DFT results

Crystal & Symmetry & Case & Functional & Remark & Substitution energy [eV] \\
\hline
C40 CrSi$_2$ & - & cobalt at the silicon position (Co$_{\mathrm{Si}}$), 1 in 18 & DFT-PBEsol & doubtful & 1.1 \\
orthorhombic NbVMo$_2$B$_4$ & Amm2 & aluminum at the boron position (Al$_{\mathrm{B}}$) (site 1 of 3), 1 in 12 & MACE-MPA-0 (machine-learned potential) & - & 2.5 \\
orthorhombic HfZr$_3$C$_2$N$_2$ & Pmm2 & titanium at the zirconium position (Ti$_{\mathrm{Zr}}$) (site 3 of 3), 1 in 12 & MACE-MPA-0 (machine-learned potential) & - & 0.3 \\
cubic SrPdSi & P2$_1$3 & platinum at the palladium position (Pt$_{\mathrm{Pd}}$), 1 in 16 & DFT-PBEsol & - & -0.7 \\